Relaxed structures from a DFT study of these cases:
- HfCl4 adsorbed on a full inhibitor layer of (dimethylamino)trimethylsilane (bound by SiMe3(NMe2) + H* → SiC3H9* + C2H7N; 3.4 per nm²) on Si(100)-(2×1), with one OH and one H on each dimer, and every OH on the same side of the row
- the reaction O-[C3H9Si]* + HfCl4 → O-HfCl3* + [C3H9Si]Cl at a full inhibitor layer of (dimethylamino)trimethylsilane (bound by SiMe3(NMe2) + H* → SiC3H9* + C2H7N; 3.4 per nm²) on Si(100)-(2×1), with one OH and one H on each dimer, and every OH on the same side of the row
- HfCl4 adsorbed on a full inhibitor layer of (dimethylamino)trimethylsilane (bound by SiMe3(NMe2) + H* → SiC3H9* + C2H7N; 3.4 per nm²), less one molecule per cell, on Si(100)-(2×1), with one OH and one H on each dimer, and every OH on the same side of the row
- the reaction O-H* + HfCl4 → O-HfCl3* + HCl at a full inhibitor layer of (dimethylamino)trimethylsilane (bound by SiMe3(NMe2) + H* → SiC3H9* + C2H7N; 3.4 per nm²), less one molecule per cell, on Si(100)-(2×1), with one OH and one H on each dimer, and every OH on the same side of the row
- the reaction O-[C3H9Si]* + HfCl4 → O-HfCl3* + [C3H9Si]Cl at a full inhibitor layer of (dimethylamino)trimethylsilane (bound by SiMe3(NMe2) + H* → SiC3H9* + C2H7N; 3.4 per nm²), less one molecule per cell, on Si(100)-(2×1), with one OH and one H on each dimer, and every OH on the same side of the row

They can include metastable forms and reference structures, such as a clean host or a free molecule. Learned potentials proposed many of the starting structures, and made any amorphous part.

A slab (C9Cl3H47HfO4Si59), relaxed in r2SCAN+rVV10 with the first 32 atoms held:
123
Lattice="10.8715 0 0 0 10.8715 0 0 0 30" pbc="T T F"
H 0.806 0.806 6.005
H 6.239 0.804 6
H 1.912 1.912 6.005
H 7.35 1.914 6
H 3.524 3.524 6.005
H 8.957 3.522 6
H 4.63 4.63 6.005
H 10.068 4.632 6
H 0.804 6.239 6
H 6.242 6.242 6.005
H 7.348 7.348 6.005
H 1.914 7.35 6
H 3.522 8.957 6
H 8.959 8.959 6.005
H 4.632 10.068 6
H 10.066 10.066 6.005
Si 0 0 6.928
Si 5.436 0 6.928
Si 2.718 2.718 6.928
Si 8.154 2.718 6.928
Si 0 5.436 6.928
Si 5.436 5.436 6.928
Si 2.718 8.154 6.928
Si 8.154 8.154 6.928
Si 4.077 1.359 8.287
Si 9.513 1.359 8.287
Si 1.359 4.077 8.287
Si 6.795 4.077 8.287
Si 4.077 6.795 8.287
Si 9.513 6.795 8.287
Si 1.359 9.513 8.287
Si 6.795 9.513 8.287
Si 8.129 0.025 9.639
Si 5.458 2.695 9.647
Si 10.851 2.737 9.635
Si 2.694 5.459 9.637
Si 0.016 8.137 9.646
Si 5.416 8.174 9.635
Si 8.176 5.412 9.651
Si 2.741 10.849 9.651
Si 1.351 1.364 10.924
Si 4.072 4.081 10.916
Si 6.789 6.802 10.924
Si 9.503 9.522 10.924
Si 6.799 1.354 11.083
Si 9.519 4.058 11.077
Si 1.36 6.793 11.07
Si 4.095 9.506 11.077
Si 10.858 0.011 12.247
Si 2.716 2.724 12.238
Si 5.429 5.437 12.239
Si 8.142 8.166 12.247
Si 8.175 2.69 12.486
Si 0.012 5.418 12.46
Si 2.735 8.141 12.46
Si 5.463 10.85 12.486
Si 4.01 1.408 13.691
Si 1.426 4.005 13.744
Si 6.745 4.143 13.692
Si 4.147 6.726 13.746
Si 9.445 6.844 13.677
Si 1.308 9.579 13.677
Si 9.583 1.269 13.788
Si 6.883 9.441 13.788
Si 2.206 0.505 14.896
Si 4.964 3.188 14.876
Si 3.27 4.881 14.931
Si 7.647 5.946 14.896
Si 10.428 8.595 14.873
Si 0.534 2.2 14.978
Si 5.952 7.619 14.978
Si 8.728 10.295 15.027
H 8.284 3.227 15.871
H 4.93 10.744 15.877
H 10.455 5.502 16.126
H 2.654 8.571 16.123
H 10.858 8.166 16.233
H 2.516 0.187 16.311
H 5.271 2.878 16.312
H 7.965 5.638 16.311
O 0.291 2.534 16.567
O 3.041 5.108 16.577
O 5.622 7.863 16.568
O 8.439 10.585 16.617
C 8.407 2.999 16.934
C 5.154 10.618 16.941
H 8.218 1.933 17.053
H 6.22 10.808 17.065
C 10.532 5.232 17.182
C 2.923 8.491 17.18
H 4.601 0.516 17.48
Si 10.122 3.445 17.486
H 7.636 3.55 17.473
H 0.671 5.477 17.51
H 2.678 7.478 17.503
Si 4.708 8.901 17.487
H 9.844 5.871 17.739
H 2.282 9.175 17.737
H 9.33 7.771 17.795
H 0.384 9.693 17.795
H 0.159 0.554 18.001
H 7.599 7.997 18.013
Si 8.888 10.139 18.158
Hf 3.562 4.585 18.324
C 8.579 8.317 18.368
C 10.711 10.448 18.363
Cl 3.085 2.345 18.7
Cl 5.804 5.054 18.7
H 6.815 0.091 19.274
H 8.05 1.345 19.256
C 10.367 3.091 19.296
C 5.061 8.652 19.298
C 7.885 0.273 19.366
H 8.681 8.014 19.414
H 0.144 10.354 19.409
H 10.3 2.033 19.547
H 6.117 8.731 19.551
H 0.457 3.46 19.655
H 4.703 7.684 19.651
H 9.588 3.616 19.859
Cl 2.338 5.816 19.87
H 4.525 9.421 19.862
H 8.178 0 20.384

A slab (C6Cl3H39HfO4Si58), relaxed in r2SCAN+rVV10 with the first 32 atoms held:
111
Lattice="10.8715 0 0 0 10.8715 0 0 0 30" pbc="T T F"
H 0.806 0.806 6.005
H 6.239 0.804 6
H 1.912 1.912 6.005
H 7.35 1.914 6
H 3.524 3.524 6.005
H 8.957 3.522 6
H 4.63 4.63 6.005
H 10.068 4.632 6
H 0.804 6.239 6
H 6.242 6.242 6.005
H 7.348 7.348 6.005
H 1.914 7.35 6
H 3.522 8.957 6
H 8.959 8.959 6.005
H 4.632 10.068 6
H 10.066 10.066 6.005
Si 0 0 6.928
Si 5.436 0 6.928
Si 2.718 2.718 6.928
Si 8.154 2.718 6.928
Si 0 5.436 6.928
Si 5.436 5.436 6.928
Si 2.718 8.154 6.928
Si 8.154 8.154 6.928
Si 4.077 1.359 8.287
Si 9.513 1.359 8.287
Si 1.359 4.077 8.287
Si 6.795 4.077 8.287
Si 4.077 6.795 8.287
Si 9.513 6.795 8.287
Si 1.359 9.513 8.287
Si 6.795 9.513 8.287
Si 8.129 0.022 9.647
Si 5.471 2.691 9.643
Si 10.847 2.74 9.637
Si 2.697 5.461 9.639
Si 0.016 8.147 9.649
Si 5.415 8.176 9.645
Si 2.747 10.835 9.643
Si 8.163 5.419 9.65
Si 1.354 1.344 10.9
Si 4.098 4.087 10.904
Si 6.783 6.804 10.943
Si 9.503 9.523 10.943
Si 6.795 1.348 11.093
Si 9.496 4.064 11.069
Si 1.369 6.811 11.066
Si 4.093 9.508 11.093
Si 2.763 2.679 12.173
Si 10.865 0.025 12.257
Si 5.424 5.438 12.27
Si 8.148 8.155 12.268
Si 10.867 5.442 12.419
Si 8.151 2.705 12.493
Si 2.736 8.148 12.49
Si 5.459 10.848 12.511
Si 1.444 3.987 13.571
Si 4.01 1.421 13.72
Si 6.719 4.138 13.732
Si 9.454 6.836 13.706
Si 1.299 9.59 13.702
Si 9.575 1.299 13.786
Si 4.149 6.731 13.797
Si 6.883 9.427 13.804
Si 2.182 0.534 14.911
Si 0.541 2.285 14.9
Si 3.177 4.863 14.881
Si 10.408 8.616 14.896
Si 4.931 3.205 14.955
Si 7.691 5.896 14.954
Si 5.988 7.6 15.038
Si 8.711 10.34 15.021
H 4.868 10.782 16.031
H 2.483 0.23 16.335
H 8.078 5.515 16.345
H 10.842 8.187 16.254
H 2.684 8.329 16.297
O 0.385 2.922 16.427
H 5.304 2.853 16.351
O 2.485 5.13 16.445
H 2.261 6.056 16.629
O 5.659 7.889 16.613
O 8.399 10.73 16.575
C 5.108 10.634 17.089
H 6.164 0.005 17.21
C 2.974 8.401 17.352
H 0.415 9.986 17.502
Si 4.756 8.883 17.593
H 4.519 0.483 17.66
H 2.298 9.115 17.825
H 0.13 0.824 17.855
Hf 1.154 3.865 17.908
H 2.803 7.444 17.851
H 9.319 7.938 17.863
H 7.61 8.251 18.112
Si 8.936 10.359 18.114
C 10.767 10.677 18.167
Cl 0.39 6.087 18.277
C 8.611 8.552 18.421
Cl 3.218 2.92 18.502
H 8.112 1.642 18.981
H 0.297 10.54 19.175
C 8.019 0.598 19.286
H 6.956 0.358 19.352
C 5.172 8.551 19.372
H 8.731 8.295 19.477
H 5.151 7.477 19.576
Cl 10.775 3.01 19.692
H 6.146 8.931 19.676
H 4.417 9.022 20.007
H 8.444 0.514 20.29
